At the DFT-PBEsol level, BP (F-43m) (in shear on (111) along [11-2], other stresses relaxed) (remark: the same calculation in r2SCAN missed its lab check; another distortion may set in much earlier) shows an ideal shear strength (ISS) taken as the first peak in true stress of 26.2 GPa.
At the r2SCAN on HSE06 geometries level, the (P_C + Mg_Si) complex in 4H-silicon carbide (4H polytype, charge +1, spin 1, on the quasi-cubic site of C and the quasi-cubic site of Si, about Cs symmetry, nucleus: C with 4 Si at 1.87 to 1.90 Å, 2.84 Å from the atom with the most spin, mean of 2 alike) shows a net unpaired spin inside the atomic Voronoi polyhedron of 0.078 electrons.
At the DFT-r2SCAN level, a Ga atom (neighbours O at 1.85, 1.87, 1.90 and 1.95 Å; nearest metal Ga at 2.85 Å; 2.15 Å from the defect) at an O vacancy (charge +2; the missing O was bonded to 3 Ga; nearest metals Ga at 2.1 Å, Ga at 2.1 Å, Ga at 2.2 Å, Ga at 3.1 Å and Ga at 3.1 Å) in glassy Ga2O3 (remark: not checked against measurements; a learned potential made the glass; without the cell's charged background, about 0.2 eV higher per unit of positive charge; with the core hole its sign may differ) shows a Ga 1s XPS binding energy shift (initial-state approximation) referenced to the mean of all Ga sites in the defect-free film of 0.79 eV and a ΔE_B(Ga 1s, initial state) with respect to the same site in the defect-free cell of 0.95 eV.
At the transition-state theory on RPBE//r2SCAN+rVV10 level, the reaction C2H4(g) → C2H4* (addition to dangling bonds; one C atom bonds to each site) at the two atoms of one dimer (bare C and bare C) on diamond(001)-2x1, H-covered except at the site (1.01 nm² supercell) (remark: r2SCAN+rVV10 missed its lab check on barriers) shows a log10 of the rate in s⁻¹ per unoccupied site for gas-phase reactant at 1 Torr crossing the barrier at 700 °C of -9.9, a log10 of the rate in s⁻¹ per unoccupied site for gas-phase reactant at 1 Torr crossing the barrier at 900 °C of -7.8 and a log10 of the rate in s⁻¹ per unoccupied site for gas-phase reactant at 1 Torr crossing the barrier at 1100 °C of -6.3.
At the r2SCAN+rVV10 level, a shorted capacitor of polar (Pca21) ZrO2 (001) between Ti-ended TiN(111) electrodes (8 cation planes thick, rock-salt TiN strained to fit the film, abrupt single-domain model, polarization counted from cubic fluorite, with 1 O added for each outermost cation at its top interface, polarized toward the top interface, planes counted from the interface that the polarization points away from) (remark: not checked against measurements) shows an average atoms-in-molecules (AIM) charge per cation in cation layer 7 of 2.64 e and an average atoms-in-molecules (AIM) charge per cation in cation layer 8 of 2.49 e.
At the optB88-vdW//rev-vdW-DF2 level, H adatom on the Ru(0001) surface with an initial F areal density of 11.8 nm⁻² (supercell area of 1.02 nm²) (remark: the same calculation in rev-vdW-DF2 missed its lab check on clean surfaces) shows a formation energy relative to H2(g) of 0.02 eV and a ΔΔE_ads vs. clean surface (positive = weaker binding) of 0.58 eV.
According to DFT (LDA), (Ca, Sn) co-doped layered hexagonal AlN with 4.17% Ca and 4.17% Sn on the cation sites, layers held flat (fully relaxed, single Al44Ca2Sn2N48 SQS) (remark: not checked against measurements) has a lattice parameter a of 3.319 Å and a unit-cell parameter c of 4.177 Å.
According to RPBE//r2SCAN+rVV10, the reaction O-SiHMe2* + O3 → O-SiMe2(OOOH)* (oxidant's insertion; following O-H* + SiH2Me2 → O-SiHMe2* + H2; the grafted Si is bonded to one O of the surface) on hydroxylated (101) surface of α-cristobalite SiO2, 4.9 OH nm⁻², all single silanols (1.63 nm² supercell) (remark: not checked against measurements) has a ΔE_ads before reaction (negative if bound) of 0.09 eV, a reaction energy relative to the separated reactants of -2.97 eV and a reaction energy relative to the separated reactants, product at the best site found of -3.07 eV.